Computed values

We ran DFT (PBEsol) on Fe<sub>4</sub>PtPd<sub>2</sub>Ni<sub>3</sub> in #99 and found that its computed band gap is 0.00 eV.
We ran PBEsol+D3(BJ) on ordered BeCl<sub>1.5</sub>I<sub>0.5</sub> in #8 and found that its computed band gap is 5.05 eV.
We ran evGW@r²SCAN on Ga<sub>3</sub>AlN<sub>3</sub>P in #160 (under biaxial strain of -1% in the (0001) plane) and found that its computed band gap is 1.09 eV.
We ran r²SCAN+rVV10 on Ti<sub>2</sub>W<sub>2</sub>AgCu<sub>5</sub> in #99 and found that its computed band gap is 0.00 eV.
When C<sub>20</sub>Cl<sub>14</sub>N<sub>4</sub> in #2 (external pressure of 3 GPa) is calculated with rVV10, the computed band gap is 1.18 eV.
When PbTiAs2O8 in C2/m is calculated with HSE06 hybrid DFT, the computed band gap is 3.91 eV.
We ran SCAN0 on CdSn<sub>3</sub>S<sub>3</sub>Se in #160 and found that its computed band gap is 0.94 eV.
When MoSiGe in #153 (under biaxial strain of -1.5% in the (11-20) plane) is calculated with HSE06 hybrid DFT, the computed band gap is 0.49 eV.
When Cd3BeSe4 in R3m is calculated with evGW0@PBEsol, the computed band gap is 1.71 eV.
When MgPt<sub>2</sub>Al in #123 (uniaxial strain ∥ [001]: +1%) is calculated with r2SCAN meta-GGA, the computed band gap is 0.00 eV.
We ran HSE06 hybrid DFT on Mg2CuAs2O8 in P-1 and found that its computed band gap is 4.10 eV.
When LaFeO<sub>3</sub> in #127 is calculated with r²SCAN+rVV10, the computed band gap is 0.00 eV.
We ran PBEsol+SOC on VMo<sub>2</sub>TaSe<sub>8</sub> in #156 (uniaxial strain ∥ [11-20]: -1.5%) and found that its computed band gap is 0.00 eV.
When YGaO3 in Pm-3m is calculated with HSE06 hybrid DFT, the computed band gap is 4.29 eV.
When FeIr3 in Pm-3m (+1.6% uniaxial strain along [001]) is calculated with WC, the computed band gap is 0.00 eV.
We ran vdW-DF on LiCa2AgCl6 in R3 and found that its computed band gap is 3.88 eV.